According to r2SCAN, a neutral Hf vacancy in HfTaC2 [R-3m] has a net moment change per monovacancy (ΔM_vac) of 0.00 μ_B.
According to r2SCAN+rVV10, a neutral Cu vacancy in PdCuBe4 [F-43m, no. 216] has a net moment change per monovacancy (ΔM_vac) of 0.00 μ_B.
At the r2SCAN level, a neutral Ga vacancy in Y3Ga3V2O12 [Ia-3d] shows a net moment change per monovacancy (ΔM_vac) of -3 μ_B.
At the r2SCAN level, a neutral O vacancy in Cu2GaO4 [I41/amd, no. 141] shows a net moment change per monovacancy (ΔM_vac) of -2 μ_B.
According to r2SCAN, a neutral N vacancy in Sr6GeAsN2 [Pmn21] has a net moment change per monovacancy (ΔM_vac) of -1.27 μ_B.
According to r2SCAN, a neutral O vacancy in cubic perovskite BaMoO3 has a net moment change per monovacancy (ΔM_vac) of 0.00 μ_B.
At the r2SCAN+U level, a neutral O vacancy in K2MnAlO4 [I-4, no. 82] shows a net moment change per monovacancy (ΔM_vac) of 0.00 μ_B.
At the r2SCAN+rVV10 level, a neutral Se vacancy in BaLa2CdSe5 [I4/mcm, no. 140] (remark: unsure) shows a net moment change per monovacancy (ΔM_vac) of 0.00 μ_B.
At the r2SCANh level, a neutral O vacancy in In2WO6 [P321] shows a net moment change per monovacancy (ΔM_vac) of 0.00 μ_B.
According to r2SCAN, a neutral Mg vacancy in YMgO [Cmce, no. 64] has a net moment change per monovacancy (ΔM_vac) of 0.00 μ_B.
At the r2SCAN level, a neutral Ni vacancy in Ni17Al12Si20 [I-43m, no. 217] shows a net moment change per monovacancy (ΔM_vac) of 0.00 μ_B.
According to r2SCAN+rVV10, a neutral Mo vacancy in RuMo2Te4 [P-1] has a net moment change per monovacancy (ΔM_vac) of 0.00 μ_B.